Formula	Space group	Theory	3d orbital population per Sc atom (occupied states)	Sc 3d-band center vs. E$_{F}$ (occupied states) [eV]	3d orbital population per Cu atom (occupied states)	Cu 3d-band center vs. E$_{F}$ (occupied states) [eV]	4s orbital population per Ga atom (occupied states)	Ga 4s-band center vs. E$_{F}$ (occupied states) [eV]
Sc3Cu4Ga2	P-3m1	r²SCAN	2.0	-2.17	9.7	-3.51	1.3	-6.94